Computed values

We ran DFT-PBEsol on brittle cleavage along a (0001) sheet of Re solutes occupying Co lattice sites in Co [P6$_{3}$/mmc] (Re areal density 4.78 nm⁻², i.e. 1 per 4 in-plane primitive cells, uncharged cell, interlayer spacing 1.98 Å at the cut) (remark: not checked against measurements) and found that its relaxed cleavage energy (sum over both faces) is 5.32 J/m2.

We ran DFT-HSE06 on carbon replacing oxygen adjacent to hydrogen at an interstitial site in monoclinic HfO$_{2}$ (O site with Hf coordination number 3 and average bond distance 2.08 Å, supercell moment 0 μB for charge +1, 1 μB for charge 0) (remark: it has rearranged away from the named sites; a lower electronic state was found; one charge is never the lowest (negative U); one vibration describes it poorly; such values missed their lab check) and found that its electron–phonon coupling strength (Huang–Rhys factor) in charge state +1, from the geometry of charge state 0 is 32, its effective phonon energy ħΩ in charge state +1, along the +1/0 configuration coordinate is 73 meV and its effective phonon energy ħΩ in charge state 0, along the +1/0 configuration coordinate is 50 meV.

We ran harmonic transition-state theory on RPBE//rev-vdW-DF2 on the reaction IrCl(CO)2* → Ir(CO)2* + Cl* on Ir(111) and found that its base-10 logarithm of the forward reaction rate constant in s⁻¹ at 200 °C is 10.9, its base-10 logarithm of the forward reaction rate constant in s⁻¹ at 300 °C is 11.3, its base-10 logarithm of the forward reaction rate constant in s⁻¹ at 400 °C is 11.7 and its log10(k$_{rev}$/s⁻¹) at 300 °C, per site at unit coverages is 10.9.

We ran DFT-r2SCAN on the Cl_O defect in melt-quenched amorphous InGaZnO$_{4}$ (quench rate: 270 K/ps) (at an O site with original Zn–O bonds of 1.87 and 1.98 Å and In–O bonds of 2.08 and 2.22 Å) (remark: a learned potential made the glass; not checked against measurements; one site in one model; includes a lasting rearrangement of the glass) and found that its ΔE for filling V_O with ½Cl$_{2}$ (q = 0 → +1, E$_{F}$ = E$_{CBM}$, negative if favorable) is -2.49 eV and its ΔE for filling V_O with ½Cl$_{2}$ (q = +2 → +1, E$_{F}$ = E$_{CBM}$, negative if favorable) is -2.66 eV.

When the aqueous cleavage of the Si-O bond of Si(OSi(OH)3)2F-OSi(OH)3 (a cluster model of SiO2) by water (associative pathway in pure water, 3 extra explicit H2O) is calculated with ωB97M-V/SMD//B3LYP-D4 (remark: this method missed its lab check), the overall free-energy barrier ΔG‡ (25 °C, largest climb from the reactants or any earlier minimum) is 59.7 kJ/mol and the per-bond log10 TST rate (rate in s⁻¹) in water alone at T = 25 °C is 2.3.

When NH adsorbed on the clean Rh(111) surface (coverage 1.01 × 10¹⁴ cm⁻², molecular state) is calculated with r²SCAN+rVV10, the adsorbate net charge from Bader analysis is -0.53 e, the change in work function on adsorption (ΔΦ) is -0.31 eV and the absolute value of the Hirshfeld magnetic moment on the adsorbate is 0.00 μB.

We ran ωB97M-V//ωB97X-D3(BJ) on the Cl⁻ + HfH$_{3}$ dissociation channel of isolated HfH$_{3}$Cl⁻ (remark: not checked against measurements) and found that its dissociation energy (T = 0 K) is 2.73 eV.

We ran LC-ωPBE-D3(BJ)/SMD//B3LYP-D4 on the aqueous cleavage of the Si-O bond of SiH2(SiH3)-OH (a cluster model of silicon) by F⁻ (3 added explicit waters, c(etchant) = 1 mol/L, along the associative path) (remark: this method missed its lab check; the change with temperature is unreliable; rough, as its top isn't a saddle) and found that its log10 of the pseudo-first-order Eyring rate constant per bond in s⁻¹ at 80 °C and 1 mol/L etchant is -1.4.

We ran transition-state theory on HSE06-D3(BJ)//r²SCAN+rVV10 on the etch step (*O)SiF3 + CH3F(g) → *OCH3 + SiF4(g) (CH3F breaking the last Si-O back bond; once the site has reacted with 2 HF) on α-cristobalite SiO2(101) with 4.9 F per nm² (1.63 nm² cell) (remark: r2SCAN+rVV10 missed its lab check on barriers) and found that its log10 r (r in s⁻¹ per free site) from the gas phase at 1 Torr, 25 °C is -44.9, its log10 r (r in s⁻¹ per free site) from the gas phase at 1 Torr, 250 °C is -25.1, its log10 r (r in s⁻¹ per free site) from the gas phase at 1 Torr, 600 °C is -14.3, its lg(k/s⁻¹) at 25 °C, reactant already adsorbed is -39.6, its lg(k/s⁻¹) at 250 °C, reactant already adsorbed is -17.7 and its lg(k/s⁻¹) at 600 °C, reactant already adsorbed is -6.0.

We ran ωB97X-D3(BJ) on gaseous CrH2⁻ (sextet, anion of: chromium dihydride) and found that its chromium–hydrogen distance (centre to ligand) is 1.820 Å and its H–Cr–H angle is 180 °.

We ran DFT-PBEsol on the Al-rich anti-phase boundary on the (1 1 1) plane with translation vector 1/2[1 -1 1] in NiAl (CsCl structure) (remark: not checked against measurements) and found that its specific energy of the antiphase boundary, referenced to an elemental aluminum reservoir is 0.336 J/m2.

When the reaction Zr-O + NH3 → Zr-NH2 + H-O of one molecule with one Zr-O bond in non-crystalline ZrO$_{2}$ (for cleavage of one 2.03 Å bond selected for a low transition-state energy, where the attacked Zr has 7 O neighbors and the departing O has 3 Zr neighbors, with angles of 106° and 110° to the bond at that O) is calculated with r²SCAN+rVV10 (remark: this method missed its lab check on reaction energies; a learned potential made the glass; other bonds change too; the search is unsure in glasses with a metal; the attacked bond doesn't fully break), the ΔE$_{rxn}$ (vs. free molecule + empty glass, negative = favourable) is -0.08 eV.

We ran B3LYP-D4/C-PCM on the aqueous cleavage of the Si-O bond of Si(OH)3-OZr(OH)3 (a cluster model of a silicate of Zr) by HF2⁻ (3 further explicit waters, etchant at 1 mol/L, associative path) (remark: this method missed its lab check; the metal has fewer neighbors than in many solids, so may react far more easily than its film; the metal may hold too few waters; forms with a further bridge, which can be much lower, were left out) and found that its increase in Gibbs energy at 25 °C across the pair of points setting the barrier in ωB97M-V is 70.8 kJ/mol.

When In on Ga's site at the intrinsic stacking fault on (111) in GaP [F-43m] (charge 0) is calculated with HSE06 on r²SCAN geometries (VASP) (remark: not checked against measurements), the segregation energy at the site closest to the fault plane (negative = bound) is -0.039 eV.

When PH$_{2}$ adsorbed on the Si-terminated Mo$_{5}$Si$_{3}$(110) surface is calculated with RPBE//rev-vdW-DF2 (remark: the same calculation in rev-vdW-DF2 missed its lab check), the formation energy w.r.t. PH$_{3}$(g) + H$_{2}$(g) is -1.33 eV.

We ran TASK on r²SCAN+rVV10 geometries on a tetragonal P4mm BaTiO$_{3}$(001) ferroelectric capacitor with Ag(001) electrodes under short-circuit boundary conditions (ferroelectric thickness 16 cation layers, lower face TiO$_{2}$, upper face BaO, fcc silver contacts strained to match it, ideally abrupt interfaces, one domain, P toward the top contact after switching on its own from the opposite direction) (remark: the same calculation in HSE06 missed its lab check; carriers spilled into the film in r2SCAN+rVV10, so barriers and fields reflect a pinned band edge, not the interface) and found that its electron injection barrier at the electrode from which the polarization points away is -0.08 eV, its electron injection barrier at the electrode to which the polarization points is -0.06 eV, its depth of the valence-band maximum below the electrode Fermi level (P away from the interface) is 2.70 eV and its hole barrier Φ$_{h}$ at the interface with positive bound polarization charge is 2.69 eV.

We ran r²SCAN+rVV10 on one N2 molecule in Si$_{40}$C$_{44}$H$_{60}$ model of a-SiC:H at 42 at% H (in the transition state at the diffusion bottleneck of one model cell, within a ring of 9 silicon and 9 carbon atoms, centred 1.45 Å from the nearest atom of the undistorted glass, with a closest contact of 1.95 Å between N and H) (remark: the glass is a bond-switching model) and found that its highest harmonic frequency from the guest-only partial Hessian is 2380 cm^-1, its 2nd highest harmonic frequency from the guest-only partial Hessian is 340 cm^-1, its rigid-host harmonic frequency ω of guest mode 3 (in descending order of frequency) is 330 cm^-1, its harmonic wavenumber ν̃ of the 4th highest guest mode in a rigid glass matrix is 230 cm^-1 and its harmonic wavenumber ν̃ of the 5th highest guest mode in a rigid glass matrix is 210 cm^-1.

When a surface Si atom (bonded to Cl and 2 Si, and to C of the adsorbate; 1.7 Å below the adsorbate-free surface's top heavy atom) beside reacted acetone (inserted into a surface Si-Si bond) on Si(100)-(2×1), with one Cl on each dimer atom (coverage 0.85 per nm²) is calculated with PBEsol ΔSCF on r²SCAN+rVV10 geometries (remark: other products may be lower), the Si 2p3/2 core-level binding energy (CLBE, from the surface's pre-adsorption vacuum level, aligned to one measured peak) is 105.85 eV and the Si 2p3/2 core-level shift with respect to the substrate line is 0.85 eV.

When the reaction SiOCH(CH2N(CH3)2)(CH3)* → dmap* + Si* on Ni/Si-terminated NiSi(111) (dmap: 1-dimethylamino-2-propoxide) is calculated with RPBE//rev-vdW-DF2 (remark: a lower path, on which other bonds change too, may exist; a much lower path may exist), the barrier height from the adsorbed reactant to the transition state is 1.41 eV.

When the second transition state in the aqueous cleavage of the Sn-O bond of Sn(OH)3-OIn(OH)2(H2O) (a cluster model of an oxide of In, Ga, Zn or Sn, such as IGZO or ITO) by HF2⁻ (3 further explicit waters, etchant at 1 mol/L, a path on which the metal first binds the new group; at this point: Sn-F forms) is calculated with ωB97M-V/SMD//B3LYP-D4, the Wiberg bond index of the Sn–O bond to the leaving group is 0.41, the IAO-derived charge of the tin center is 2.00 e, the IAO-derived partial atomic charge on the O being displaced is -0.88 e and the Sn-F Wiberg bond order (forming bond) is 0.06.

We ran DFT (LDA) on calcium- and tantalum-codoped wurtzite AlN, with 33.3% and 16.7% of cation sites occupied, respectively (fully relaxed, single Al$_{24}$Ca$_{16}$Ta$_{8}$N$_{48}$ SQS, single domain) (remark: the same calculation in r2SCAN+rVV10 missed its lab check; functionals disagree widely) and found that its substrate-clamped piezoelectric response d33,f along c is 30.08 pm/V.

When iridium at an interstitial site in 4H-SiC (N↑ − N↓ equivalent to 1 μB at q = +2 and 0 μB at q = +1, higher-lying local minimum at q = +1) is calculated with HISS (remark: one charge is never the lowest (negative U); a lower electronic state was found; other motions may carry the capture; such barriers missed their lab check, and real ones can be far lower), the Marcus-theory energy barrier to electron capture, initial charge +2 is 0.29 eV.

When the reaction [C4H9S]* + AlMe2(OiPr) → Me* + [C4H9S]AlMe(OiPr) (AlMe2(OiPr) = isopropoxodimethylaluminium) at a full inhibitor layer of butanethiol (bound by BuSH → C4H9S* + ½ H2; 5.7 per nm²) on Ru(0001) (clean surface) (supercell area 1.57 nm², p$_{gas}$ = 10 Pa) is calculated with transition-state theory on r²SCAN+rVV10 (remark: not checked against measurements; from a constrained structure, not a true saddle; with estimated vibrations), the activation energy for reaction out of the adsorbed state from the Arrhenius equation at 250 °C is 2.06 eV, the log10(ν / s⁻¹) of the reaction out of the adsorbed state at 250 °C is 11.0, the log10 of the forward rate constant from the adsorbed state (s⁻¹) at 250 °C is -8.9 and the log10 of the fraction of impinging molecules that react at 250 °C is -23.2.

When gaseous Mo(SiMe3)F5 (name: pentafluoro(trimethylsilyl)molybdenum) is calculated with B2GP-PLYP-D3(BJ)//ωB97X-D3(BJ) (remark: not checked against measurements; the neutral has a lower form), the vertical IP is 9.60 eV, the adiabatic ionization energy (AIE) including structural rearrangement of the cation is 6.27 eV and the EA_v is 2.34 eV.

When Au self-diffusion along the Σ9 (221)[1-10] symmetric tilt grain boundary in fcc Au is calculated with DFT-PBEsol (remark: the same calculation in r2SCAN missed its lab check), the diffusion activation energy along [1-10], including any defect formation is 0.85 eV, the diffusion activation energy along [11-4], including any defect formation is 0.91 eV and the activation energy in the easiest direction minus the bulk value is -0.43 eV.

When splitting of chemisorbed RuO$_{3}$ into adsorbed RuO$_{2}$ and an oxygen adatom on Al-terminated RuAl(100) is calculated with RPBE//rev-vdW-DF2 (remark: this method puts whole depositions too far uphill), the Δ$_{r}$E for separately adsorbed species is -1.14 eV.

When fluorine substituting for oxygen in amorphous indium gallium oxide with In:Ga = 1:2 (averaged over 5 sites with the defect anion coordinated by 2 In and 1 Ga, E$_{F}$ at the CBM, referenced to ½F$_{2}$ and ½O$_{2}$) is calculated with DFT-HSE06 (remark: a learned potential made the glass; not checked against measurements; some sites trap no further electrons; some of its traps are shallow in r2SCAN, and may ionise in a larger cell), the defect formation energy, q = -1 is 0.41 eV.

We ran rev-vdW-DF2 on Mo(cyclo[CCHCHCHCH])Cp adsorbed on Si-terminated tetragonal MoSi2(112) (remark: some starts fell apart, so it may be short-lived) and found that its q$_{ads}$ (Bader) is -1.45 e, its change in work function due to adsorption of one adsorbate per 1.65 nm² is -0.71 eV and its upper end of the adsorbate's harmonic vibrational spectrum is 3154 cm^-1.

When aqueous [W(OH)4(H2O)2] (distorted octahedral, triplet) is calculated with ωB97M-V/SMD//B3LYP-D4 with no outer waters, the HOMO energy is -6.897 eV, the LUMO energy (may be a diffuse state) is 0.613 eV, the solvation free energy (continuum model) is -183.7 kJ/mol and the μ is 13.41 D.

When one H2 molecule in amorphous SiOCN (hydrogen content 11 at.%, cell composition Si$_{40}$O$_{40}$N$_{18}$C$_{10}$H$_{14}$) (lowest-energy site in one cell, centered 2.63 Å from the nearest atom of the pristine glass, shortest H–H contact 2.58 Å) is calculated with r²SCAN+rVV10 (remark: not checked against measurements; the glass is a bond-switching model), the energy of solution from the gas phase (negative if energetically favourable) is -0.14 eV and the zero-point correction to the dissolution energy is 0.05 eV.

We ran DFT (LDA) on wurtzite AlN with Sc on 16.7% of the cation sites ((0001) film at +1% biaxial strain, one quasi-random Al40Sc8N48 cell, single domain) (remark: not checked against measurements) and found that its piezoelectric coefficient e$_{33}$ is 2.50 C/m², its piezoelectric coefficient e$_{31}$ is -0.72 C/m², its piezoelectric coefficient e$_{15}$ is -0.25 C/m² and its piezoelectric modulus e$_{31}$,f of a laterally clamped film is -2.08 C/m².

When Zn(C$_{2}$H$_{5}$)$_{2}$ adsorbed on Cl-precovered Mo(110) with 8.0 Cl atoms per nm² (lateral cell area: 1.12 nm²) is calculated with rev-vdW-DF2 (remark: the layer rearranges into a higher form than its reference, and a lower one may exist), the shortest Zn–Mo bond length between adsorbate and surface is 2.79 Å, the shortest C–Mo bond length between adsorbate and surface is 2.32 Å, the shortest H–Mo bond length between adsorbate and surface is 1.98 Å, the longest intra-adsorbate Zn-C bond length is 2.17 Å, the length of the longest C-C bond within the adsorbed species is 1.53 Å and the internal C-H bond length of the adsorbate is 1.17 Å.